Calculated properties

Calculations on tetragonal LiAu5Si (space group P4/mmm) with DFT-r2SCAN yield a bulk modulus K of 122 GPa.
Calculations on tetragonal tantalum carbide (space group I4_1md) with DFT-r2SCAN yield a ΔEf of -0.29 eV atom⁻¹. Measurements on TaC (phase not stated) find a formation enthalpy of -144.1 kJ/mol, or -0.7467 eV/atom (single crystal, 298.15 K, extrapolated to x = 1 from TaC_x data, oxygen bomb calorimetry).
Calculations on hexagonal GaB2 (space group P6/mmm) with DFT-r2SCAN yield a ΔEf of 0.41 eV atom⁻¹.
Calculations on the (211) surface of cubic LaPd3Se4 (space group Pm-3n) with DFT-r2SCAN yield an E_vac − EF of 4.88 eV.